formula; system; method; remark; result
organosilicate glass (SiCOH) with CH2 as a quarter of its bridges (modelled as Si32C16O48H32); reaction Si-C + HBr → Si-Br + H-C of one molecule with one Si-C bond, lowest found in a search over such bonds; r2SCAN+rVV10; "this method missed its lab check on reaction energies; the glass is a bond-switching model"; overall reaction energy from the free gas molecule and guest-free glass to the product (negative if downhill) -1.13 eV
AlH2Cl* dissociating to AlH2* + Cl* on Al/Cu-terminated θ-CuAl2(101); -; RPBE//rev-vdW-DF2; this method puts whole depositions too far uphill; reaction energy at infinite separation of the adsorbed species 0.19 eV
Si(110), with one H on each top Si atom; etch step (*Si)(*SiH)2Si• + F2(g) → (*Si)(*SiH)2SiF + F(g) (the dangling bond taking F from F2), 1.25 nm² cell; rev-vdW-DF2//r2SCAN+rVV10; "not checked against measurements; other bonds change too"; "E(separated products) − E(separated reactants) -3.66 eV; energy of reaction from infinitely separated reactants to surface-bound products prior to desorption -7.46 eV; desorption energy E_des of the volatile product 3.80 eV"
OH-terminated amorphous SiO2 (4.1 OH/nm²); "reaction O-H* + O-Cu(acac)* → (O)2Cu* + Hacac (later ligand exchange; following O-H* + Cu(acac)2 → O-Cu(acac)* + Hacac; the grafted Cu is bonded to one O and one OH of the surface), in-plane supercell area 1.45 nm²"; HSE06-D3(BJ)//r2SCAN+rVV10; "not checked against measurements; may be largely strain; one patch of a glass that a learned potential made"; "reaction energy ΔEr to the isolated products 1.84 eV; ΔE_rxn (adsorbed products, before desorption) 0.78 eV; desorption energy of the gas-phase product 1.06 eV"